Computed values

Task: estimate the DFT (PBEsol) result for Be2Cd3S4Te [I-4m2].
Answer: bulk modulus 67 GPa

Task: estimate the r2SCAN meta-GGA result for TaNb4N5 [C2/m] (at 10 GPa).
Answer: lattice constant a 10.32 Å, lattice constant b 3.036 Å, lattice constant c 7.673 Å, density 9.840 g/cm³, mean distance to the nearest neighbour 2.145 Å and shortest distance from Nb to its first shell of neighbours 2.158 Å